Calculated properties

Within r2SCAN on r2SCAN+rVV10 geometries, a freestanding ZrO2 membrane with (100) faces and 6 cation layers, derived from the polar oIII polymorph (Pca2_1) (polar axis c, 1×2 cell, bare, doped with 2 Gd for Zr and 1 O vacancy per 51 Å² cell, dopants in the outermost cation layer) (remark: not checked against measurements; the doped film is only metastable) is found to have an E_sol vs. Gd2O3 (bixbyite, consumed) and ZrO2 (monoclinic, released) of 0.208 eV per Gd and a change in E_vac(dopant side) − E_vac(far side) due to doping of -0.78 eV.
Within PBEsol ΔSCF on HSE06 geometries, a Si atom (bonded to 1 O at 1.64 Å and 3 Si at 2.32 to 2.35 Å; 2.9 Å from the defect's centre; 2.4 Å into the Si from the interface) at a regular Si-Si bond with added F (charge +1; 0.6 Å into the Si from the interface) in a stack of SiO2 on Si(001) (model 3) (remark: atoms' shifts narrowly missed their lab check; one small model of the interface; the passivant doesn't stay bonded at the defect; the named bond stays whole, and another breaks; the frozen core made Si's shifts 12% too large in test molecules) is found to have a ΔEB(Si 2p) relative to the same atom in the defect-free system of 0.22 eV, an initial-state contribution to the Si 2p core-level shift relative to the same atom without the defect of 0.33 eV and a final-state (screening) contribution to the Si 2p binding energy shift relative to the same atom in the defect-free structure of -0.11 eV.
A Zn atom (bonded to 4 O; 3.49 Å from the defect) at interstitial H (charge -1; as H on metal; nearest metals Zn at 1.6 Å, Zn at 1.6 Å, In at 2.7 Å, Zn at 3.1 Å and Zn at 3.2 Å) in non-crystalline In–Ga–Zn oxide with [In]:[Ga]:[Zn] = 1:3:6 was studied in DFT-r2SCAN (remark: such values missed their lab check; a learned potential made the glass; usually not the lowest form at this charge; includes a lasting rearrangement of the glass), where its ⁶⁷Zn quadrupole coupling constant (C_Q) equals -20.3 MHz and its EFG asymmetry parameter η equals 0.34.
Within r2SCAN ΔSCF on HSE06 geometries, an O atom (bonded to 1 H at 0.98 Å and 1 Si at 1.66 Å with an angle of 114°; bonded to the added H; 0.5 Å into the amorphous InGaZnO4 from the interface) at an O vacancy with added H (charge +3; 0.4 Å into the amorphous InGaZnO4 from the interface) in a stack of atomistic model 2 of the all-amorphous SiO2-on-InGaZnO4 stack (remark: atoms' shifts narrowly missed their lab check; one small model of the interface; includes a wider rearrangement of the stack; atoms move off their sites; the passivant doesn't stay bonded at the defect) is found to have a ΔEB(O 1s) relative to the same atom in the defect-free system of 2.84 eV.
Within scalar-relativistic r2SCAN, an isolated pair of neutral Mg and Cu atoms (lowest electronic state found, positive if the Cu end is positive) is found to have a permanent dipole moment (PDM) at R = 0.15 Å of -5.30 D, a permanent dipole moment (PDM) at R = 0.2 Å of -5.23 D, a permanent dipole moment (PDM) at R = 0.25 Å of -2.25 D, a permanent dipole moment (PDM) at R = 0.3 Å of -2.42 D, a permanent dipole moment (PDM) at R = 0.35 Å of -1.95 D and a permanent dipole moment (PDM) at R = 0.4 Å of -0.64 D.
Within HSE06 on r2SCAN geometries, an O atom (bonded to 2 In and 1 Ga; 2.82 Å from the defect) at an O vacancy (charge 0; the missing O was bonded to 2 Ga and 1 Zn; nearest metals Zn at 1.3 Å, Ga at 1.6 Å, Ga at 1.7 Å, Ga at 3.5 Å and In at 3.8 Å) in low-density a-InGaZnO4 (ρ = 4.75 g/cm³) (remark: such values missed their lab check; a learned potential made the glass; the sign means little, as η is near 1) is found to have a ¹⁷O quadrupole coupling constant (C_Q) of 4.82 MHz.
Al on Sc's site paired with one Sc vacancy in ScAl [Pm-3m] was studied in DFT-r2SCAN (remark: this method missed its lab check on diffusion in compounds), where its defect formation energy (effective), E_f^eff, for the on-stoichiometry crystal at 300 °C equals 1.63 eV.
Within RPBE + Boltzmann transport with electron-phonon scattering, B2 YAl (remark: the same calculation in r2SCAN missed its lab check; the phonons aren't converged) is found to have a ρph(295 K) of 22.0 μΩ cm and a λ_mfp at 295 K, from ρλ/ρe-ph of 9.74 nm.
Within scalar-relativistic Hartree-Fock, a neutral Nb atom interacting with a neutral Te atom in vacuum (lowest electronic state found, relative to the separate atoms) (remark: not checked against measurements) is found to have an interatomic potential at 1.4 Å of 57.15 eV, an interatomic potential at 1.5 Å of 38.81 eV, an interatomic potential at 1.6 Å of 26.42 eV, an interatomic potential at 1.8 Å of 10.97 eV, an interatomic potential at 2 Å of 3.494 eV and an interatomic potential at 2.2 Å of 0.151 eV.
Within r2SCAN+rVV10//rev-vdW-DF2, the reaction Ru(CH2CHCHCH2)(PhEt)* → Ru(CH2CHCCH2)(PhEt)* + H* on Ru(10-15) (PhEt: ethylbenzene) (remark: the same calculation in rev-vdW-DF2 missed its lab check) is found to have an activation energy from the adsorbed reactant of 0.69 eV and a transition-state energy relative to the gas-phase reactant of -4.38 eV.
Within harmonic transition-state theory on r2SCAN+rVV10//rev-vdW-DF2, the reaction MoH2(cyclo[CCHCHCHCH])(Cp)* → MoH2(Cp)* + cyclo[CCHCHCHCH]* on Si-terminated tetragonal MoSi2(112) (remark: the same calculation in rev-vdW-DF2 missed its lab check on barriers; the barrier may be far too high, as the path may not begin at the reactant's lowest pose; an earlier saddle may be higher; no saddle, and the path may rise further) is found to have a log10 kf(200 °C) in s⁻¹ of 3.4, a log10 kf(300 °C) in s⁻¹ of 5.3, a log10 kf(400 °C) in s⁻¹ of 6.6 and a log10(k_rev/s⁻¹) at 300 °C, per site at unit coverages of 1.4.
Within PBEsol ΔSCF on r2SCAN+rVV10 geometries, a C atom (bonded to 3 H and N) of intact adsorbed MeNHNH2 on clean Cu(111) surface (coverage 1.14 per nm²) (remark: not checked against measurements; the hole is probably overscreened in this small cell) is found to have a core-level C 1s binding-energy shift (relative to C bonded to 3 H and N in gaseous MeNHNH2, after adding the adsorbate-free surface's work function) of -0.22 eV.
Within r2SCAN+rVV10//rev-vdW-DF2, the reaction Al(acac)(CH3)* → Al(acac)* + CH3* on Al/Ir-terminated IrAl(110) (acac: acetylacetonate) (remark: this method puts whole depositions too far uphill) is found to have an energy of reaction with all species adsorbed separately of 0.27 eV.
The reaction O-H* + MoO2Br2 → O-MoO2Br* + HBr at a full inhibitor layer of (dimethylamino)trimethylsilane (bound by SiMe3(NMe2) + H* → SiC3H9* + C2H7N; 2.8 per nm²) on amorphous SiO2 surface with an OH density of 4.1 nm⁻² (1.45 nm² cell, gas at 10 Pa) was studied in transition-state theory on HSE06-D3(BJ)//r2SCAN+rVV10 (remark: not checked against measurements; one patch of a glass that a learned potential made; the slab has a lower form; with estimated vibrations), where its log10 of the site-normalized net reaction rate in s⁻¹ at 250 °C, with competing channels neglected equals -8.3, its log10 of the site-normalized net reaction rate in s⁻¹ at 400 °C, with competing channels neglected equals -6.8 and its log10 of the site-normalized net reaction rate in s⁻¹ at 550 °C, with competing channels neglected equals -5.7.
Within one-shot HSE06 on r2SCAN+rVV10 orbitals and geometries, a suspended 2-cation-layer-thick membrane cut parallel to the (101) plane of polar orthorhombic HfO2 (Pmn2_1) (indexed on a 3.4 × 5.1 × 3.8 Å cell, bare, faces named by its polarization as cut) (remark: not checked against measurements) is found to have an energy of the uncleaved crystal above the bulk monoclinic phase (space group P21/c) of 136.2 meV per cation.
Al-doped rocksalt Ga0.75Sc0.25N with 33.3% of the cation sites substituted (stress-free, one quasi-random Ga20Al16Sc12N48 cell) was studied in r2SCAN+rVV10 (remark: this method missed its lab check), where its relative energy with respect to the wurtzite phase equals 350.9 meV per formula unit.
Within ωB97X-D3(BJ), gaseous Zn(allyl)Me (name: (allyl)(methyl)zinc) is found to have a ZPE of 2.863 eV.
H migration by the interstitial mechanism in MoC [P-6m2] (at the highest saddle for diffusion in three dimensions, H next to 1 C, host C displaced off the lattice sites) was studied in DFT-r2SCAN, where its shortest hydrogen-carbon distance equals 1.12 angstrom, its off-centre distance of hydrogen from the closest ideal carbon site (vacated) equals 0.86 angstrom and its hydrogen hopping distance equals 2.01 angstrom.
germanium-doped wurtzite AlN (12.5% of the cation sites) with 4.17% compensating cation vacancies (stress-free, one quasi-random Al40Ge6N48 cell, lowest unconstrained path found for polarization reversal in 48 formula units) was studied in HSE06 on r2SCAN+rVV10 geometries (remark: not checked against measurements), where its energy barrier for polarization reversal equals 80.1 meV per formula unit.
t-phase (P42/nmc) Hf0.5Zr0.5O2 with Nb dopants on 12.5% and compensating vacancies on 3.12% of the cation sublattice (stress-free, one quasi-random Zr14Hf13Nb4O64 cell) was studied in DFT-PBEsol (remark: not checked against measurements; the tetragonal cell is distorted, and is tetragonal only on average), where its orientationally averaged ε∞ equals 5.53.
An O atom (bonded to 1 In, 1 Ga and 1 Zn at 1.85 to 2.09 Å) in non-crystalline In–Ga–Zn oxide with [In]:[Ga]:[Zn] = 3:2:1 (defect-free, quenched sample 2) was studied in LAK on r2SCAN geometries (remark: such values missed their lab check; a learned potential made the glass), where its ¹⁷O quadrupole coupling constant (C_Q) equals 5.20 MHz.
Within HISS, STHs (O-O peroxide defect, q = +2) in a-In-Zn-O (In/Zn = 1/1) (on atoms within a few Å of an O site at the top of the valence band, originally bonded to Zn at 1.90 Å, Zn at 1.92 Å, In at 2.13 Å) (remark: a learned potential made the glass; not checked against measurements, and a related check on crystals missed; a single hole may be bound too weakly; one site in one model; includes a lasting rearrangement of the glass) is found to have a transition level ε(+2/+1) measured down from the CBM of 1.15 eV and a transition level ε(+2/+1) measured from the VBM of 1.68 eV.
the reaction NiPr2(g) + e⁻ → (CH3)2CHNC(CH3)2⁺(g) + H(g) + 2e⁻ (parent molecule: diisopropylaminyl radical) was studied in B2GP-PLYP-D3(BJ)//ωB97X-D3(BJ) (remark: not checked against measurements), where its thermochemical threshold Eth(0 K) equals 9.23 eV.
Within r2SCAN+rVV10, a T-phase (P42/nmc) Hf0.5Zr0.5O2 (112) film with 8 layers of metal ions and vacuum on both sides (indexed on a 3.6 × 3.6 × 5.2 Å cell, Hf and Zr in alternate planes, with 2 H2O taken up on each face per 37 Å² cell) (remark: not checked against measurements; it may have no barrier to the lower form; sensitive to the arrangement of H; only metastable; the k-mesh can miss a band edge) is found to have a VBM depth below the mean vacuum level of the two faces of 6.80 eV, an electron affinity E_vac − EC (avg. of both sides) of 2.36 eV and a calculated band gap Eg (counting any surface states) of 4.44 eV.